Calculated properties

Al2B2P3Sb (space group R3m, rhombohedral)
functional: v2-sregTM
direction-averaged hole mass m_h (harmonic mean): 0.305 mₑ

K2PdSe2 (space group Cmc2_1, orthorhombic)
functional: OFR2
remark: doubtful
direction-averaged hole mass m_h (harmonic mean): 1.568 mₑ

Bi2Ge2O7 (space group Fd-3m, cubic)
functional: PBEsol
remark: doubtful
direction-averaged hole mass m_h (harmonic mean): 2.676 mₑ

ZrP2O6F2 (space group P-3m1)
functional: HSE06+D3(BJ)
remark: doubtful
direction-averaged hole mass m_h (harmonic mean): 2.113 mₑ

CsYbSe2 (space group P6_3/mmc, hexagonal)
functional: r2SCAN
remark: 4f levels left out
direction-averaged hole mass m_h (harmonic mean): 0.556 mₑ

HP1-SiS2, uniaxially strained by -3.6% along [001]
functional: BEEF-vdW
direction-averaged hole mass m_h (harmonic mean): 1.753 mₑ
E_strain: 5.258 meV per atom
stress along the uniaxial loading direction (positive for tension): -1.704 GPa

MgZn3Se3Te (space group Amm2, orthorhombic)
functional: r2SCAN-L
direction-averaged hole mass m_h (harmonic mean): 0.300 mₑ

HfSn3S8 (space group P3m1, trigonal), in the TiSn3S8 lattice
functional: rev-vdW-DF2
direction-averaged hole mass m_h (harmonic mean): 1.119 mₑ

α-AgGaO2 (space group R-3m, rhombohedral), (0001) plane strained biaxially by +1.5%
functional: r2SCAN
direction-averaged hole mass m_h (harmonic mean): 0.866 mₑ
E_strain: 5.078 meV per atom
direction-averaged in-plane stress σ_ip (positive for tension): 4.612 GPa

Pt4AsN7 (space group R3, rhombohedral)
functional: r2SCAN
remark: doubtful: the gap is so narrow that the bands may be inverted
direction-averaged hole mass m_h (harmonic mean): 0.846 mₑ

Ca2BiNbO6 (space group C2/m, monoclinic), uniaxially strained by -1% along [010]
functional: r2SCAN
direction-averaged hole mass m_h (harmonic mean): 0.537 mₑ
E_strain: 0.792 meV per atom
stress along the uniaxial loading direction (positive for tension): -1.578 GPa

Ge2SnS3 (space group Pmmn)
functional: r2SCAN
remark: doubtful
direction-averaged hole mass m_h (harmonic mean): 0.168 mₑ

Ag2HfS2Se (space group C2/m, monoclinic), uniaxially strained by +2% along [010]
functional: PBEsol
direction-averaged hole mass m_h (harmonic mean): 0.597 mₑ
E_strain: 1.536 meV per atom
stress along the uniaxial loading direction (positive for tension): 1.174 GPa

Cd2Pb4I11Br (space group Pm, monoclinic)
functional: LDA
direction-averaged hole mass m_h (harmonic mean): 0.729 mₑ

YAlO3 perovskite, (100) plane strained biaxially by +3%
functional: r2SCAN
direction-averaged hole mass m_h (harmonic mean): 1.019 mₑ
E_strain: 21.74 meV per atom
direction-averaged in-plane stress σ_ip (positive for tension): 11.31 GPa

GaTlF6 (space group R-3, rhombohedral)
functional: PBEsol
remark: doubtful
direction-averaged hole mass m_h (harmonic mean): 2.818 mₑ